MACE-MPA-0 (machine-learned potential) gives Ba2CaPbTi4O12 (I4/mmm) (remark: doubtful: the cell and its end members may not have kept one structure) an energy relative to the composition-weighted average of BaCaTi2O6 and BaPbTi2O6 in their P4/mmm forms of 0.094 meV per atom.